Simulation summary

| Formula | Symmetry | System | Theory | Remark | Surface energy [J/m2] |
|---|---|---|---|---|---|
| CuPtF6 | R-3 | (10-10) surface, 7.2 Å film | r2SCAN | - | 0.91 |
| orthorhombic As1 Sb1 Sr3 | Pmmn | (100) slab, 7.1 Å film | HSE06 | - | 0.75 |
| monoclinic F7 Sr1 Ta1 | P2$_1$/m | (010) slab, 3.6 Å film | PBEsol | - | 0.30 |
| tetragonal In5 Nb2 | P4/mbm | (100) slab, 15.0 Å film | HSE12s+SOC | doubtful: it includes the strain energy of another functional's geometry | 1.46 |
| cubic Ir1 Ta1 Zn2 | F-43m | (110) slab, 6.5 Å film | HISS | doubtful: it includes the strain energy of another functional's geometry | 2.13 |
| trigonal Br2 Sr2 Te1 | P-3m1 | (11-20) slab, 7.1 Å film | PBEsol | - | 0.46 |
| monoclinic Ga1 K1 Se2 | C2/c | (001) slab, 5.4 Å film | PBEsol | - | 0.33 |
| AuSn5Sb4 | I4/mmm | (100) surface, 6.4 Å film | PBEsol | - | 0.55 |
| Ti3Cu2Ga | P4/mmm | (110) surface, 5.9 Å film | PET-OMat-S (machine-learned potential) | - | 1.63 |
| hexagonal HfSi$_2$ (hafnium disilicide) | P6$_2$22 | (11-20) slab, 10.6 Å film | HSE06 | doubtful: it includes the strain energy of another functional's geometry | 1.87 |
| orthorhombic Hg1 Mg2 S3 | Fdd2 | (010) slab, 12.1 Å film | PBEsol | - | 0.45 |
| monoclinic Cs1 Se2 V1 | C2/c | (001) slab, 10.6 Å film | SevenNet-l3i5 (machine-learned potential) | - | 0.37 |
| tetragonal F1 Nb1 O3 Rb2 | I4mm | (100) slab, 4.0 Å film | LDA | doubtful: it includes the strain energy of another functional's geometry | 0.67 |
| Ba2MgAsSb | Cmc21 | (100) surface, 7.1 Å film | r2SCAN+rVV10+SOC | doubtful: it includes the strain energy of another functional's geometry | 0.89 |
| trigonal Al3 Co1 | P-3m1 | (11-20) slab, 8.4 Å film | BLYP | doubtful: it includes the strain energy of another functional's geometry | 0.86 |
| monoclinic B1 Ga2 P3 | Cm | (010) slab, 10.9 Å film | r2SCAN | - | 0.92 |
| Sc3Pd2 | P4/mmm | (101) surface, 12.8 Å film | N12 | doubtful: it includes the strain energy of another functional's geometry | 1.63 |
| trigonal ordered GaP$_{0.5}$Sb$_{0.5}$ | P3m1 | (11-20) slab, 10.2 Å film | SCAN+rVV10 | doubtful: it includes the strain energy of another functional's geometry | 0.55 |
| monoclinic Al1 As3 Ga2 | Cc | (010) slab, 6.9 Å film | HISS+SOC | doubtful: it includes the strain energy of another functional's geometry | 0.69 |
| hexagonal Ga1 Sn1 Ti4 | P-6m2 | (11-20) slab, 9.2 Å film | r2SCAN | - | 1.64 |
| MnIr3Al2 | P-3m1 | (10-10) surface, 14.7 Å film | SCAN+rVV10 | doubtful: it includes the strain energy of another functional's geometry | 3.10 |
| HfTi2Ga2 | P4/mbm | (100) surface, 10.8 Å film | PBEsol | - | 2.26 |
| monoclinic Mo1 W5 | C2/m | (100) slab, 4.7 Å film | PBEsol | doubtful: this method may have relaxed the cell to another structure than the given one | 4.50 |
| hexagonal As1 Ba1 Ge1 | P-6m2 | (11-20) slab, 9.2 Å film | LDA | - | 0.48 |